YCu5Te (space group P4/mmm, no. 123) / LDA / density of states N(E) averaged over approximately E_F ± 0.2 eV 0.463 states/eV per atom
TaPd (space group P4/nmm, no. 129), +1.5% biaxial strain in the (001) plane / HISS / density of states N(E) averaged over approximately E_F ± 0.2 eV 0.328 states/eV per atom / mean carrier speed at the Fermi energy 6.505 10⁵ m/s / strain energy E_s 7.530 meV per atom / mean in-plane stress (negative in compression) 4.917 GPa
IrGe (space group R-3m, no. 166) / PBEsol / density of states N(E) averaged over approximately E_F ± 0.2 eV 0.480 states/eV per atom / mean carrier speed at the Fermi energy 6.260 10⁵ m/s / shear modulus (VRH average) 27.70 GPa / Young's modulus E in the Hill approximation 79.23 GPa / C11 247.5 GPa / C12 200.3 GPa
Ti2CSi (space group P63/mmc), +1.5% biaxial strain in the (0001) plane / PBEsol (remark: doubtful) / density of states N(E) averaged over approximately E_F ± 0.2 eV 0.382 states/eV per atom
B11 TiAu, +2.4% uniaxial strain along [001], other dimensions held / r2SCAN / density of states N(E) averaged over approximately E_F ± 0.2 eV 0.508 states/eV per atom / mean carrier speed at the Fermi energy 4.448 10⁵ m/s / strain energy E_s 6.114 meV per atom / σ (uniaxial, tension positive) 4.643 GPa
RhCu2 (space group Fd-3m) / LDA (remark: doubtful: the run may have ended in a false, metastable or unconverged electronic or spin state) / density of states N(E) averaged over approximately E_F ± 0.2 eV 1.484 states/eV per atom / maximum local spin moment 0.006 μ_B
MnFe2Ni (space group R-3m) / HISS / density of states N(E) averaged over approximately E_F ± 0.2 eV 0.330 states/eV per atom / spin polarisation of the electronic states near the Fermi level -32.29 % / maximum local spin moment 4.167 μ_B
YScC (space group P2/m), +1.6% uniaxial strain along [010] / HISS+SOC / density of states N(E) averaged over approximately E_F ± 0.2 eV 0.299 states/eV per atom / strain energy E_s 2.821 meV per atom / σ (uniaxial, tension positive) 2.865 GPa
CdO (space group Fm-3m, no. 225), -0.8% biaxial strain in the (001) plane / PBEsol / density of states N(E) averaged over approximately E_F ± 0.2 eV 0.205 states/eV per atom / mean carrier speed at the Fermi energy 2.258 10⁵ m/s / strain energy E_s 1.196 meV per atom / mean in-plane stress (negative in compression) -1.810 GPa
YVB4 (space group P6/mmm, no. 191) / HSE06 / density of states N(E) averaged over approximately E_F ± 0.2 eV 0.173 states/eV per atom
Sc2NS (space group R-3m) / r2SCAN-L / density of states N(E) averaged over approximately E_F ± 0.2 eV 0.363 states/eV per atom / mean carrier speed at the Fermi energy 4.877 10⁵ m/s
TaCuSn (space group P63/mmc, no. 194) / WC / density of states N(E) averaged over approximately E_F ± 0.2 eV 0.830 states/eV per atom